DFT results

## cubic TaTc(221) slab (Pm$\bar{3}$m)
r²SCAN results
workfunction: 4.06 eV

## trigonal Ti$_{6}$N(11$\bar{2}$1) slab (P$\bar{3}$1m)
r²SCAN results
workfunction: 4.01 eV

## tetragonal BaCu$_{2}$Sb$_{2}$(100) slab (P4/nmm)
r²SCAN results
workfunction: 3.87 eV

## CrNiRh2 (P4/mmm), (111) surface, no spin
r²SCAN results
workfunction: 5.16 eV

## orthorhombic Mg$_{3}$RhIn(001) slab (Cmcm)
r²SCAN results
workfunction: 3.61 eV

## Hf2TaMn3 (P63/mmc), (10-10) surface
r2SCAN+rVV10 results
workfunction: 3.93 eV

## β-TiCu$_{3}$(011) slab
r²SCAN results
workfunction: 4.74 eV

## hexagonal TiCrC$_{2}$(10$\bar{1}$0) slab (P6$_{3}$/mmc)
r²SCAN results
workfunction: 4.23 eV